Calculated properties

crystal & symmetry & system & theory & remark & result \\
\hline
RbKCaH4 & I4mm & - & DSH & - & calculated max. energy gap near E_F 6.133 eV; calculated gap between the highest occupied and lowest unoccupied levels 6.133 eV \\
Ni₂PdSi₄ & Cm, No. 8 & - & PBEsol & - & atomic volume 14 Å3/atom \\
W₂Re₂SSe₇ & P1, No. 1 & neutral selenium-site vacancy (site 6 of 7), 24-atom supercell & mTASK & - & electronic density of states near the Fermi level (within about 0.4 eV) 0.278 states/eV per atom \\
Ca3YPt4 & I4/mmm & neutral Y-on-Ca antisite (8-fold site), 32-atom cell & HSEsol & doubtful & electronic density of states near the Fermi level (within about 0.4 eV) 0.283 states/eV per atom \\
Ti2MoCo3Si3 & Amm2 & - & PET-OMat-S (machine-learned potential) & - & arithmetic mean of the Voigt and Reuss shear moduli 96.51 GPa; VRH-averaged elastic modulus E 248.9 GPa; VRH Poisson's ratio 0.289; polycrystalline longitudinal elastic wave velocity v_l 7.080 km s⁻¹; S-wave velocity of the polycrystalline material 3.854 km s⁻¹; Θ_D (elastic) 546.4 K \\
CePd₂Al₃In₅ & Cm, No. 8 & - & MGGAC & - & magnetization M 0.1 Bohr magnetons per atom \\
HfCrCo & Amm2 & - & r2SCAN-L & - & electronic density of states near the Fermi level (within about 0.4 eV) 1.109 states/eV per atom \\
CrMnCoSi & F4̄3m, No. 216 & - & r2SCAN & - & calculated band gap E_g 0.0 eV \\
La₃ScO₆ & Amm2, No. 38 & chlorine dopant on an oxygen site (next to 2 Sc), site fraction 1/18 & HSE06 & - & calculated max. energy gap near E_F 4.287 eV; calculated gap between the highest occupied and lowest unoccupied levels 0.682 eV; total spin magnetic moment of the cell 1 μ_B; max. atomic spin moment m_s 0.148 μ_B \\
Sc₃CuAl₂ & P4/mmm, No. 123 & - & LDA & - & calculated band gap E_g 0.0 eV \\
CaRuBi₂O₈ & P2/m, No. 10 & nitrogen dopant on an oxygen site (site 1 of 3), site fraction 1/16 & r2SCAN & - & electronic density of states near the Fermi level (within about 0.4 eV) 0.443 states/eV per atom \\
La₂Cr₂CSi₂ & I4/mmm, No. 139 & - & vdW-DF-cx & - & electronic density of states near the Fermi level (within about 0.4 eV) 0.852 states/eV per atom \\